DFT results

1. regular Si-O bond near the interface of SiO₂ on Si₀.₇₅Ge₀.₂₅(001) strained to Si, 0.8 Å into the amorphous SiO2 from interface 1, total charge 0, reaction: Si-O + H2O → Si-OH + H-O: DFT-r2SCAN (remark: one path at one site in one model; the bonds that change differ from those named; not checked against measurements) ΔE‡ (forward) 2.08 eV, barrier height for the reverse reaction 0.52 eV, energy change of the reaction (products minus reactants) 1.57 eV
2. Ge dangling bond, two Ge and one Si backbonds, near the SiO₂/Si₀.₂₅Ge₀.₇₅(001) interface with relaxed Si₀.₂₅Ge₀.₇₅, 0.5 Å into the Si0.25Ge0.75 from interface 2, total charge 0, reaction: Ge• + HF → Ge-F + H: r²SCAN+rVV10 (remark: one path at one site in one model; the released atom ends up bonded, not free; not checked against measurements) ΔE‡ (forward) 1.20 eV, barrier height for the reverse reaction 1.36 eV, energy change of the reaction (products minus reactants) -0.16 eV
3. near-interface C dangling bond with three Si back-bonds at SiO₂ on both polar faces of 4H-SiC, in model 3, 0.8 Å into the 4H-SiC from interface 2, the C face, (000-1), of 4H-SiC against SiO2, total charge 0, reaction: C• + H2 → C-H + H: DFT-HSE06 (remark: one path at one site in one model; this method missed its lab check) ΔE‡ (forward) 0.20 eV, barrier height for the reverse reaction 0.27 eV, energy change of the reaction (products minus reactants) -0.07 eV
4. unsaturated bond on a Ge atom bonded to three other Ge atoms, close to the interface of GeO₂ on Ge(001), 1.5 Å into the Ge from interface 2, total charge -1, reaction: Ge-H + H in a bond of the channel → bare Ge + H2: DFT-HSE06 (remark: one path at one site in one model; the bonds that change differ from those named; may include a change elsewhere in the stack; not checked against measurements) ΔE‡ (forward) 1.34 eV
5. single oxygen vacancy near the interface between (100)-oriented orthorhombic HfO₂ and the amorphous SiO₂ beneath it, 0.3 Å into the orthorhombic HfO2 from interface 1, total charge 0, reaction: the O vacancy + H2 → 2 H on its cations: DFT-HSE06 (remark: one path at one site in one model; the bonds that change differ from those named; not checked against measurements) ΔE‡ (forward) 1.43 eV, barrier height for the reverse reaction 1.91 eV, energy change of the reaction (products minus reactants) -0.48 eV
6. DB_As (back bonds to two Ga and one In) near the interface of Al₂O₃ with (110)-oriented In₀.₅Ga₀.₅As, 1.0 Å into the In0.5Ga0.5As from interface 1, the upper (110) face of In0.5Ga0.5As against Al2O3, total charge 0, reaction: among the atoms of As• + HCl, a step that breaks As-Ga, Al-O, Al-O, Al-O, Al-Cl and O-H and forms As-Cl, Ga-O, Al-O, Al-H, O-Al, Al-O and Al-H: DFT-r2SCAN (remark: one path at one site in one model; a more direct path may be much lower; may include a change elsewhere in the stack; the reactants have a lower arrangement; not checked against measurements) ΔE‡ (forward) 2.12 eV